| compound | method | remark | segregation energy, E_seg, with respect to the most stable bulk site in Au (negative for attraction) [eV] |
|---|---|---|---|
| Cl transport along the Σ11 (113)/[1-10] symmetric tilt grain boundary in face-centred cubic Au | r²SCAN | this method missed its lab check | -0.39 |